DFT results

- S diffusion along the Mo(110)/Ti-terminated TiN(111) coincidence interface, matched at 14:13 surface cells, rotated by 0.8°, TiN strained by 0.2% and -2.7%: GGA-PBEsol (remark: the same calculation in r2SCAN missed its lab check; an idealized interface) migration energy of the S interstitial or interstitialcy along [-111] 2.47 eV, migration energy of the S interstitial or interstitialcy along [1-12] 2.47 eV